Relaxed structures from a DFT study of O on P's site next to Si on In's site in InP (F-43m)

They can include metastable forms, forms that only their symmetry keeps from distorting, and reference structures, such as a clean host or a free molecule. Many lattices were held, and may come from another functional. Learned potentials proposed many of the starting structures, and made any amorphous part.

A supercell with the defect (31 In, 1 O, 31 P and 1 Si atoms), relaxed in r2SCAN:
64
Lattice="0 0 11.8134 0 11.8135 0 -11.8135 0 0" pbc="T T T"
In -2.872 8.755 0.047
In -5.894 11.777 0.001
Si -11.583 5.778 0.131
In -2.969 3.289 0.415
O -0.415 4.729 1.18
P -10.36 7.297 1.342
P -10.321 1.499 1.424
P -4.481 1.468 1.499
P -7.347 4.428 1.478
P -4.416 7.334 1.488
P -7.405 10.313 1.484
P -1.465 10.341 1.473
In -2.97 5.492 2.618
In -11.722 3.165 2.743
In -2.948 0.033 2.937
In -8.821 5.924 2.925
In -0.068 8.755 2.904
In -5.964 2.895 3.012
In -5.866 8.859 2.953
In -8.91 11.793 2.951
P -1.585 7.189 4.244
P -1.432 1.614 4.293
P -4.482 4.407 4.439
P -10.321 4.483 4.409
P -7.366 7.4 4.439
P -10.407 10.286 4.393
P -4.387 10.337 4.439
P -7.451 1.429 4.478
In -2.922 8.776 5.85
In -0.037 0.04 5.867
In -8.91 2.955 5.928
In -2.949 2.97 5.874
In -5.895 5.905 5.944
In -0.049 5.933 5.852
In -8.872 8.886 5.889
In -5.887 11.804 5.916
P -10.366 7.391 7.344
P -10.407 1.514 7.434
P -4.388 1.468 7.383
P -7.405 4.423 7.407
P -1.465 4.434 7.379
P -4.35 7.347 7.436
P -7.377 10.332 7.389
P -1.483 10.314 7.407
In -8.873 0.017 8.835
In -8.873 5.96 8.837
In -5.849 8.875 8.845
In -2.922 0.057 8.944
In -5.865 2.954 8.861
In -11.8 8.804 8.917
In -0.068 3.003 8.966
In -2.871 5.86 8.965
P -7.366 1.468 10.32
P -7.38 7.422 10.298
P -10.366 10.376 10.331
P -4.415 4.419 10.386
P -10.361 4.565 10.425
P -4.35 10.284 10.373
P -1.586 1.662 10.53
P -1.221 7.13 10.591
In -0.05 0.055 11.788
In -8.822 2.982 11.796
In -5.919 5.944 11.776
In -8.872 8.883 11.76

A supercell with the defect (31 In, 1 O, 31 P and 1 Si atoms), relaxed in HSE06:
64
Lattice="0 0 11.8134 0 11.8135 0 -11.8135 0 0" pbc="T T T"
In -2.871 8.756 0.046
In -5.895 11.774 0.001
Si -11.575 5.774 0.134
In -2.996 3.279 0.406
O -0.386 4.724 1.184
P -10.357 7.3 1.345
P -10.319 1.497 1.423
P -4.486 1.462 1.505
P -7.35 4.429 1.478
P -4.422 7.339 1.483
P -7.405 10.313 1.483
P -1.466 10.34 1.474
In -2.992 5.497 2.622
In -11.71 3.164 2.743
In -2.946 0.032 2.94
In -8.821 5.925 2.926
In -0.069 8.755 2.907
In -5.965 2.898 3.011
In -5.868 8.861 2.955
In -8.907 11.793 2.951
P -1.586 7.19 4.247
P -1.429 1.614 4.293
P -4.485 4.404 4.444
P -10.318 4.484 4.411
P -7.366 7.401 4.44
P -10.405 10.29 4.392
P -4.388 10.336 4.439
P -7.449 1.431 4.476
In -0.035 0.04 5.867
In -8.907 2.956 5.928
In -2.947 2.967 5.874
In -5.894 5.907 5.946
In -0.05 5.931 5.852
In -2.921 8.776 5.852
In -8.873 8.886 5.888
In -5.887 11.804 5.916
P -10.366 7.391 7.343
P -10.405 1.515 7.432
P -4.388 1.468 7.384
P -7.405 4.424 7.407
P -1.466 4.433 7.38
P -4.35 7.349 7.437
P -7.378 10.334 7.387
P -1.481 10.314 7.406
In -8.872 0.019 8.835
In -8.873 5.961 8.836
In -5.852 8.876 8.845
In -2.921 0.054 8.943
In -5.868 2.952 8.859
In -11.797 8.804 8.917
In -0.069 3.001 8.965
In -2.87 5.86 8.965
P -7.366 1.468 10.32
P -7.383 7.423 10.297
P -10.366 10.377 10.329
P -4.423 4.424 10.38
P -10.358 4.563 10.421
P -4.351 10.284 10.372
P -1.586 1.659 10.529
P -1.22 7.131 10.59
In -0.05 0.054 11.789
In -8.821 2.981 11.796
In -5.922 5.945 11.776
In -8.873 8.885 11.76

A supercell with the defect (31 In, 1 O, 31 P and 1 Si atoms), relaxed in PBEsol:
64
Lattice="0 0 11.8134 0 11.8135 0 -11.8135 0 0" pbc="T T T"
In -2.87 8.757 0.045
In -5.894 11.776 0.003
Si -11.601 5.78 0.128
In -2.957 3.277 0.405
O -0.482 4.732 1.175
P -10.364 7.295 1.347
P -10.324 1.501 1.427
P -4.478 1.472 1.497
P -7.343 4.429 1.478
P -4.407 7.332 1.492
P -7.405 10.314 1.485
P -1.464 10.342 1.472
In -2.957 5.5 2.629
In -11.74 3.168 2.739
In -2.948 0.032 2.937
In -8.822 5.92 2.924
In -0.068 8.756 2.906
In -5.96 2.897 3.01
In -5.865 8.86 2.953
In -8.909 11.795 2.952
P -1.435 1.612 4.295
P -1.585 7.193 4.25
P -4.478 4.41 4.435
P -10.325 4.481 4.406
P -7.365 7.398 4.437
P -10.406 10.288 4.392
P -4.386 10.336 4.439
P -7.447 1.431 4.477
In -0.035 0.042 5.865
In -8.91 2.955 5.926
In -2.948 2.97 5.875
In -5.894 5.904 5.944
In -0.045 5.934 5.854
In -2.922 8.777 5.853
In -8.87 8.887 5.886
In -5.886 11.804 5.916
P -10.359 7.39 7.345
P -10.405 1.515 7.433
P -4.386 1.468 7.384
P -7.405 4.423 7.407
P -1.464 4.434 7.378
P -4.351 7.347 7.436
P -7.376 10.332 7.388
P -1.481 10.316 7.404
In -8.87 0.02 8.835
In -8.872 5.958 8.843
In -5.851 8.874 8.846
In -2.922 0.053 8.943
In -5.866 2.953 8.861
In -11.793 8.807 8.913
In -0.068 3.001 8.965
In -2.87 5.862 8.963
P -7.365 1.469 10.323
P -7.374 7.417 10.304
P -10.359 10.374 10.331
P -4.408 4.415 10.387
P -10.365 4.56 10.426
P -4.351 10.285 10.374
P -1.585 1.656 10.527
P -1.22 7.141 10.58
In -0.045 0.053 11.786
In -8.823 2.983 11.8
In -5.908 5.94 11.78
In -8.871 8.877 11.763

A supercell with the defect (31 In, 1 O, 31 P and 1 Si atoms), relaxed in RPBE:
64
Lattice="0 0 11.8134 0 11.8135 0 -11.8135 0 0" pbc="T T T"
In -2.865 8.753 0.047
In -5.895 11.774 0
Si -11.605 5.796 0.111
In -2.941 3.282 0.427
O -0.513 4.756 1.152
P -10.368 7.292 1.336
P -10.327 1.505 1.428
P -4.479 1.468 1.495
P -7.337 4.429 1.478
P -4.397 7.326 1.498
P -7.404 10.311 1.487
P -1.459 10.342 1.473
In -2.943 5.481 2.624
In -11.757 3.159 2.748
In -2.95 0.029 2.935
In -8.822 5.922 2.918
In -0.069 8.748 2.904
In -5.961 2.891 3.016
In -5.86 8.857 2.953
In -8.914 11.793 2.952
P -1.591 7.184 4.244
P -1.439 1.609 4.298
P -4.479 4.412 4.439
P -10.327 4.479 4.402
P -7.367 7.398 4.437
P -10.413 10.285 4.391
P -4.382 10.333 4.442
P -7.451 1.425 4.482
In -0.041 0.041 5.866
In -8.913 2.955 5.928
In -2.951 2.972 5.877
In -5.895 5.908 5.947
In -0.046 5.936 5.851
In -2.915 8.771 5.852
In -8.87 8.89 5.883
In -5.883 11.803 5.918
P -10.362 7.394 7.341
P -10.413 1.516 7.436
P -4.382 1.465 7.387
P -7.404 4.421 7.41
P -1.46 4.434 7.378
P -4.345 7.343 7.439
P -7.375 10.331 7.389
P -1.484 10.315 7.406
In -8.871 0.022 8.83
In -8.872 5.962 8.839
In -5.845 8.875 8.845
In -2.916 0.055 8.949
In -5.859 2.954 8.864
In -11.8 8.809 8.911
In -0.069 3.003 8.973
In -2.865 5.86 8.968
P -7.367 1.47 10.322
P -7.371 7.419 10.301
P -10.361 10.378 10.327
P -4.396 4.408 10.395
P -10.368 4.571 10.428
P -4.345 10.282 10.377
P -1.591 1.662 10.536
P -1.213 7.143 10.578
In -0.045 0.055 11.784
In -8.822 2.989 11.798
In -5.902 5.942 11.777
In -8.871 8.88 11.76
